Crystal	System	Theory	Remark	Initial-state In 1s core-level binding energy shift relative to the In average in the defect-free film [eV]	Initial-state ΔBE(In 1s) vs. the same atom without the defect [eV]
indium zinc oxide (amorphous, 1 In per 3 Zn)	In atom (bonded to 5 O; 2.18 Å from the defect) at an O vacancy (charge +2; the missing O was bonded to 1 In and 3 Zn; nearest metals Zn at 2.1 Å, In at 2.2 Å, Zn at 2.3 Å, Zn at 2.4 Å and In at 3.4 Å)	r2SCAN meta-GGA	not checked against measurements; a learned potential made the glass; includes a lasting rearrangement of the glass; without the cell's charged background, about 0.2 eV higher per unit of positive charge; with the core hole its sign may differ	0.35	0.15
amorphous In-Ga-Zn oxide (In:Ga:Zn = 3:1:1)	In atom (bonded to 6 O; to 7 O without the defect; 2.66 Å from the defect) at an O vacancy (charge +2; the missing O was bonded to 2 In, 1 Ga and 1 Zn; nearest metals Zn at 2.1 Å, In at 2.4 Å, Ga at 2.5 Å, In at 2.7 Å and Zn at 3.3 Å)	r2SCAN meta-GGA	not checked against measurements; a learned potential made the glass; includes a lasting rearrangement of the glass; without the cell's charged background, about 0.2 eV higher per unit of positive charge; with the core hole its sign may differ	0.44	0.09
amorphous In-Ga-Zn oxide (In:Ga:Zn = 3:2:1)	In atom (bonded to 5 O; 2.93 Å from the defect) at interstitial H (charge -1; as a hydroxyl; nearest metals In at 2.6 Å, In at 2.7 Å, In at 2.9 Å, In at 2.9 Å and Ga at 3.2 Å)	r2SCAN meta-GGA	not checked against measurements; a learned potential made the glass; it may ionize in a larger cell; metals trap two of the electrons, and in HSE06 such forms are almost never as stable as charge +1; without the cell's charged background, about 0.2 eV higher per unit of positive charge; with the core hole its sign may differ	0.43	0.09
non-crystalline InGaZnO₄	In atom (bonded to 5 O; 3.41 Å from the defect) at an O vacancy holding one H (charge +1; as H on metal; the missing O was bonded to 2 Ga and 1 Zn; nearest metals Zn at 2.2 Å, Ga at 2.2 Å, Ga at 2.4 Å, Zn at 2.8 Å and Ga at 3.2 Å)	r2SCAN meta-GGA	not checked against measurements; a learned potential made the glass; without the cell's charged background, about 0.2 eV higher per unit of positive charge; with the core hole its sign may differ	-0.15	0.08
amorphous In-Ga-Zn-O (In:Ga:Zn = 2:1:1)	In atom (bonded to 6 O; 3.76 Å from the defect) at an O vacancy (charge +2; the missing O was bonded to 1 In, 1 Ga and 1 Zn; nearest metals Ga at 2.1 Å, Zn at 2.1 Å, In at 2.3 Å, In at 3.7 Å and In at 3.8 Å)	r2SCAN meta-GGA	not checked against measurements; a learned potential made the glass; without the cell's charged background, about 0.2 eV higher per unit of positive charge; with the core hole its sign may differ	-0.12	0.09
amorphous In-Ga-Zn-O (In:Ga:Zn = 5:1:6)	In atom (bonded to 6 O; 3.53 Å from the defect) at interstitial H (charge -1; as H on metal; nearest metals In at 1.9 Å, Zn at 1.9 Å, Zn at 3.0 Å, In at 3.1 Å and In at 3.3 Å)	r2SCAN meta-GGA	not checked against measurements; a learned potential made the glass; usually not the lowest form at this charge; without the cell's charged background, about 0.2 eV higher per unit of positive charge; with the core hole its sign may differ	0.11	0.01
amorphous In-Ga-Zn-O (In:Ga:Zn = 5:1:3)	In atom (neighbours O at 2.07, 2.08, 2.12 and 2.15 Å; nearest metal Zn at 3.04 Å; 2.39 Å from the defect) at an O vacancy (charge +2; the missing O was bonded to 2 In and 1 Zn; nearest metals Zn at 2.0 Å, In at 2.4 Å, In at 2.5 Å, In at 3.4 Å and In at 3.5 Å)	r2SCAN meta-GGA	not checked against measurements; a learned potential made the glass; without the cell's charged background, about 0.2 eV higher per unit of positive charge; with the core hole its sign may differ	0.85	0.66
indium gallium oxide (amorphous, 2 In per 1 Ga)	In atom (bonded to 5 O; 3.90 Å from the defect) at interstitial H (charge -1; as H on metal; nearest metals Ga at 1.5 Å, Ga at 2.6 Å, Ga at 2.9 Å, In at 2.9 Å and In at 3.3 Å)	r2SCAN meta-GGA	not checked against measurements; a learned potential made the glass; usually not the lowest form at this charge; includes a lasting rearrangement of the glass; without the cell's charged background, about 0.2 eV higher per unit of positive charge; with the core hole its sign may differ	0.59	-0.05
amorphous In-Ga-Zn-O (In:Ga:Zn = 4:2:3)	In atom (bonded to 4 O; 3.39 Å from the defect) at an O vacancy (charge +2; the missing O was bonded to 2 In, 1 Ga and 1 Zn; nearest metals In at 2.0 Å, Zn at 2.3 Å, Ga at 2.3 Å, In at 2.7 Å and In at 3.4 Å)	r2SCAN meta-GGA	not checked against measurements; a learned potential made the glass; the structure isn't a minimum in HSE06; without the cell's charged background, about 0.2 eV higher per unit of positive charge; with the core hole its sign may differ	0.47	0.15
indium zinc oxide (amorphous, 5 In per 1 Zn)	In atom (bonded to 6 O; 3.88 Å from the defect) at an O vacancy holding one H (charge +1; as H on metal; the missing O was bonded to 4 In and 1 Zn; nearest metals Zn at 1.9 Å, In at 2.4 Å, In at 2.6 Å, In at 2.8 Å and In at 2.8 Å)	r2SCAN meta-GGA	not checked against measurements; a learned potential made the glass; without the cell's charged background, about 0.2 eV higher per unit of positive charge; with the core hole its sign may differ	0.25	0.12
non-crystalline In₂O₃	In atom (with a share of the trapped electrons; neighbours O at 2.13, 2.16 and 2.19 Å; nearest metal In at 3.18 Å; 2.95 Å from the defect) at interstitial H (charge -1; as a hydroxyl; nearest metals In at 2.9 Å, In at 2.9 Å, In at 2.9 Å, In at 3.0 Å and In at 3.0 Å)	r2SCAN meta-GGA	not checked against measurements; a learned potential made the glass; it may ionize in a larger cell; metals trap two of the electrons, and in HSE06 such forms are almost never as stable as charge +1; includes a lasting rearrangement of the glass; without the cell's charged background, about 0.2 eV higher per unit of positive charge; with the core hole its sign may differ	0.26	0.14
amorphous In-Ga oxide (In:Ga = 1:1)	In atom (bonded to 5 O; 2.67 Å from the defect) at interstitial H (charge -1; as a hydroxyl; nearest metals In at 2.7 Å, In at 2.7 Å, Ga at 2.9 Å, In at 3.0 Å and In at 3.0 Å)	r2SCAN meta-GGA	not checked against measurements; a learned potential made the glass; metals trap two of the electrons, and in HSE06 such forms are almost never as stable as charge +1; without the cell's charged background, about 0.2 eV higher per unit of positive charge; with the core hole its sign may differ	0.45	0.35